Computed values

Task: estimate the r²SCAN+rVV10 result for ferroelectric LiTaO3 (R3c) (remark: doubtful: it includes the strain energy of another functional's geometry).
Answer: energy of formation -3.02 eV per atom
Experimentally, it has a formation enthalpy of -1419.2 kJ/mol (hexagonal, 298 K).

Task: estimate the PBE+D3 result for PbCd2Te3 (P3m1).
Answer: energy of formation -0.32 eV per atom